DFT results

- N-decorated O vacancy near the interface of amorphous SiO2 on amorphous InGaZnO4 (interface model 2), depth in a-InGaZnO4 = 0.5 Å, relative to interface 2: HSE06 (remark: one site in one model; this method missed its lab check) Fermi contact coupling of 14N at the atom carrying the most spin, charge state 0 27.8 MHz